First-principles data

Σ = 5 (210) symmetric tilt boundary about [001] in fcc copper decorated with substitutional titanium, areal density of 1 Ti per 0.14 nm² of interface, extension normal to the interface at 0 K, in-plane cell vectors frozen, 30-site bicrystal, minimum width 3.6 Å, interfaces 12 Å apart, strain relative to the Ti-free bicrystal length, tensile stress positive
functional: r²SCAN
remark: not fully relaxed
axial stress at an applied strain of 21%: 12.7 GPa